YNiC2 in Amm2, orthorhombic by revPBE+D3 -> volume 12 Å³/atom